{"compound": "alpha-quartz GeO₂", "space_group": "#152", "system": "neutral interstitial copper (Cuᵢ), supercell size: 27 atoms", "method": "PBEsol", "remark": "doubtful", "maximum atomic displacement in the host lattice [Å]": 0.199}
{"compound": "monoclinic Hg2 Te3 Zn1", "space_group": "#5", "system": "gold on the mercury site (Au(Hg)), 1 out of 8", "method": "PBEsol", "remark": "doubtful: it includes the strain energy of another functional's geometry", "ΔE_sub [eV]": 0.43}
{"compound": "Co2NiPtSi8", "space_group": "P2/m", "method": "PET-OMat-S (machine-learned potential)", "formation enthalpy [eV atom⁻¹]": -0.43}
{"compound": "Heusler LiAg2Sn", "space_group": "Fm-3m", "system": "Hf substituting for Sn, 1 in 8", "method": "rSCAN", "electronic density of states near the Fermi level (within about 0.4 eV) [states/eV per atom]": 0.277}
{"compound": "TaMn2", "space_group": "P63/mmc", "system": "(10-10) surface, 12.3 Å film", "method": "PET-OMat-S (machine-learned potential)", "surface energy γ [J m⁻²]": 2.93}
{"compound": "monoclinic Co1 Ru1 Si2 (100)", "space_group": "#4", "system": "13.7 Å thin film", "method": "PBE", "remark": "doubtful: it includes the strain energy of another functional's geometry", "surface energy γ [J m⁻²]": 2.47}
{"compound": "MoWO6", "space_group": "P4mm", "system": "Ta substituting for W, 1 in 4", "method": "r²SCAN", "remark": "doubtful: it includes the strain energy of another functional's geometry", "ΔE_sub [eV]": -0.67}
{"compound": "Ag", "system": "(111) thin film, thickness ≈ 10 Å, Sn substituted for the outermost Ag", "method": "r²SCAN", "remark": "doubtful", "electronic density of states near the Fermi level (within about 0.2 eV) [states/eV per atom]": 0.476}